Computed values

Q: What does vdW-DF give for AuCuIn2O4 [C2/m, no. 12] (-1.6% [100] uniaxial strain)?
A: The calculated band gap is 0.40 eV.

Q: What does HSE06@PBE give for ordered In0.25Ga0.25Al0.5N [I-4, no. 82]?
A: The calculated band gap is 3.29 eV.

As measured, unstrained LiInTe2 (chalcopyrite, I-42d) has a band gap of 1.46 eV.
Q: What does B3LYP give for LiInTe2 (lithium indium telluride) [P3m1, no. 156] (biaxially strained by +0.75% in the (0001) plane)?
A: The calculated band gap is 0.98 eV.

Q: What does PBE give for MgSnO2 [P3m1, no. 156] (constrained to the MgZnO2 lattice)?
A: The calculated band gap is 0.00 eV.